First-principles data

## amorphous In-Ga-Zn-O (In:Ga:Zn = 1:1:2), Zn atom (bonded to 5 O at 2.02 to 2.31 Å), defect-free, quenched sample 8
HSE06 on r2SCAN geometries results
remark: such values missed their lab check; a learned potential made the glass
⁶⁷Zn quadrupolar coupling constant C_Q: 22.9 MHz